{"formula": "Hf₃Zr₄Sn", "sg": "Pmm2", "case": "+4.5% uniaxial strain along [001], other dimensions held", "xc": "MACE-MPA-0 (machine-learned potential)", "energy relative to the unstrained cell [meV/atom]": 18.20, "uniaxial stress, positive in tension [GPa]": 5.599}